DFT results

CN adsorbed on Mo(111) | rev-vdW-DF2 | closest C(ads)–Mo(surf) contact 2.16 angstrom | closest N(ads)–Mo(surf) contact 2.20 angstrom | C–N bond length in the adsorbate 1.37 angstrom